DFT results

1. OH-terminated m-HfO2(-111) (terminal OH: 2.3 nm⁻², bridging OH: 2.3 nm⁻²), surface Hf atom (bonded to 6 O, and to Cl of the adsorbate; 2.0 Å below the adsorbate-free surface's top heavy atom) beside reacted SiMe3Cl (split into C3H9Si (on O) and Cl (on Hf)), at a coverage of 0.76/nm²: HSE06 ΔSCF on r2SCAN+rVV10 geometries (remark: its lab check passed, but had no case like this; other products may be lower; less sure for a transition metal in a compound) Hf 4f7/2 chemical shift referenced to the substrate's own Hf 4f7/2 line 0.10 eV